DFT results

| compound | symmetry | system | functional | remark | result |
|---|---|---|---|---|---|
| AgCuIn₂S₄ | I-4, No. 82 | neutral Ag-site vacancy, 32-atom cell, from the pure elements | PBE+D3(BJ) | doubtful: it includes the strain energy of another functional's geometry | formation enthalpy 0.9 eV |
| Li₃LaCSe | P3m1, No. 156 | (11-20)-oriented surface, 8.1 Å film | SevenNet-0 (machine-learned potential) | - | E_surf 0.3 J/m2 |
| δ-MoN | P6₃mc, No. 186 | neutral Mo-site vacancy (site 2 of 2), 32-atom cell, Mo-rich | DFT-LDA | doubtful: it includes the strain energy of another functional's geometry | formation enthalpy 2.0 eV |
| epsilon-Fe | - | (11-20)-oriented surface, 6.1 Å film | PW91 | doubtful | density of states within about 0.2 eV of the Fermi energy 2.154 states/eV per atom |